Calculated properties

At the PBEsol (partly with r²SCAN force constants) + T-matrix and Boltzmann transport level, a substitutional Se atom (Se_Si) in diamond cubic silicon in Fd-3m, #227 (N_defect = 1E+20 cm-3, zero defect charge) (remark: the same calculation in r2SCAN missed its lab check; rough, as its electronic state depends on the k-points; the force constants are rough; sensitive to a small gap between the defect's levels) shows a κ_lat(200 K) of 82.6 W/m·K, a κ_lat(400 K) of 45.8 W/m·K and a κ_lat(600 K) of 32.5 W/m·K.
At the r²SCAN molecular dynamics level, one impact of a neutral 25 eV He atom on W(100) without adsorbates (normally incident, aimed 1.81 Å from one top-layer W atom and 1.89 Å from another, substrate temperature 0 K, depths relative to the highest substrate atom, negative above it) (remark: the total energy wasn't well conserved; one trajectory, not a mean) shows a projectile's kinetic energy 0.4 fs into the simulation of 24.94 eV, a projectile's kinetic energy 2.3 fs into the simulation of 24.81 eV, a projectile's kinetic energy 4.1 fs into the simulation of 24.49 eV, a projectile's kinetic energy 6 fs into the simulation of 23.79 eV, a projectile's kinetic energy 8 fs into the simulation of 22.24 eV and a projectile's kinetic energy 10 fs into the simulation of 20.11 eV.
At the r²SCAN+rVV10 level, the reaction Ge-Se + NH3 → Ge-NH2 + H-Se of one molecule with one Ge-Se bond in GeSe (amorphous) (one scissile bond of 2.5 Å selected for a low-lying transition state, with 2 Se around the target Ge and 2 Ge around the leaving Se, whose other bond is at 93° to it) (remark: a learned potential made the glass; the attacked bond doesn't fully break) shows a change in zero-point energy from the isolated gas molecule and empty glass to the transition state of -0.07 eV and a zero-point energy correction to the reaction energy (relative to the free gas and the empty glass) of -0.03 eV.
At the DD-PBE0 on HSE06 geometries level, a substitutional P impurity at the Si site paired with a substitutional Sn impurity at the Si site (P_Si–Sn_Si) in quartz (silica) in P3221, #154 (charge 0, spin 1/2, about C1 symmetry, nucleus: P with 4 O at 1.49 to 1.55 Å, part of the defect, 3.19 Å from the atom with the most spin) (remark: the isotropic part lacks core polarization) shows an isotropic ³¹P hyperfine coupling constant of -6.57 MHz and a dipolar ³¹P hyperfine coupling T (A∥ = A_iso + 2T) of 2.91 MHz.